Calculated properties

| Formula | Symmetry | Case | Theory | Remark | Electron effective mass [electron masses] | measured |
|---|---|---|---|---|---|---|
| BaPbSn$_2$O$_6$ | P4/mmm | - | r²SCAN | - | 0.25 | - |
| ordered Sn$_{0.1}$Ge$_{0.1}$Si$_{0.8}$C | Pm | +1.8% shear strain between [001] and [010] | GGA-PBEsol | - | 0.32 | - |
| ordered Ge$_{0.1}$Si$_{0.9}$ | Cm | -1% uniaxial strain along [010] | LAK | - | 0.28 | - |
| zinc blende silicon carbide | - | - | PW91 | doubtful: the result may have an error that comes from the set-up or the analysis | 0.30 | electron mass = 0.32 m_e (3C, conductivity) |
| La2YLuO6 | P3m1 | - | GGA-PBEsol | - | 1.03 | - |
| ZrSnS$_4$ | - | 2D form, +1% biaxial strain in its plane | GGA-PBE | - | 0.40 | - |
| ordered Cd$_{0.75}$Zn$_{0.25}$S$_{0.25}$Se$_{0.75}$ | Cm | - | GGA-PBE | - | 0.07 | - |
| ordered Sn$_{0.8}$Ge$_{0.2}$S$_{0.2}$Te$_{0.8}$ | R3m | - | GGA-PBE | doubtful: the gap is so narrow that the bands may be inverted | 0.26 | - |
| Mg2ZrGeO6 | R3 | - | GGA-PBE | - | 0.53 | - |
| YScIn$_2$N$_4$ | Pm | +3% biaxial strain in the (001) plane, other dimensions held | r²SCAN | - | 0.20 | - |
| ordered Na$_{0.5}$Li$_{0.5}$TaO$_3$ | R32 | - | GGA-PBE | doubtful | 0.57 | - |
| ordered W$_{0.75}$Mo$_{0.25}$S$_{0.5}$Se$_{1.5}$ | Pm | - | optB88-vdW | doubtful | 0.60 | - |